- AbA/BaB/AcA/CbC/BcB-stacked 5-layer WSe2, sites lettered from the bottom, anions in capitals: r2SCAN+rVV10 interlayer distance between the facing atomic planes of layers 1 and 2 from the bottom 3.267 Å, interlayer distance between the facing atomic planes of layers 2 and 3 from the bottom 3.274 Å, interlayer distance between the facing atomic planes of layers 3 and 4 from the bottom 3.272 Å, interlayer distance between the facing atomic planes of layers 4 and 5 from the bottom 3.266 Å
- 5L-MoS2 in the AbA/BaB/AcA/BaB/AbA stacking configuration, sites lettered from the bottom, anions in capitals: LDA (remark: not checked against measurements) interlayer distance between the facing atomic planes of layers 1 and 2 from the bottom 2.926 Å, interlayer distance between the facing atomic planes of layers 2 and 3 from the bottom 2.897 Å, interlayer distance between the facing atomic planes of layers 3 and 4 from the bottom 2.897 Å, interlayer distance between the facing atomic planes of layers 4 and 5 from the bottom 2.926 Å
- 5-layer stack of WS2 in AbA BcB CbC BaB AbA stacking, sites lettered from the bottom, anions in capitals: rev-vdW-DF2 (remark: not checked against measurements) interlayer distance between the facing atomic planes of layers 1 and 2 from the bottom 3.051 Å, interlayer distance between the facing atomic planes of layers 2 and 3 from the bottom 3.055 Å, interlayer distance between the facing atomic planes of layers 3 and 4 from the bottom 3.050 Å, interlayer distance between the facing atomic planes of layers 4 and 5 from the bottom 3.056 Å
- 5-layer stack of BN in Ab Bc Cb Ba Ac stacking, sites lettered from the bottom, anions in capitals: rev-vdW-DF2 (remark: not checked against measurements) interlayer distance between the facing atomic planes of layers 1 and 2 from the bottom 3.273 Å, interlayer distance between the facing atomic planes of layers 2 and 3 from the bottom 3.275 Å, interlayer distance between the facing atomic planes of layers 3 and 4 from the bottom 3.259 Å, interlayer distance between the facing atomic planes of layers 4 and 5 from the bottom 3.272 Å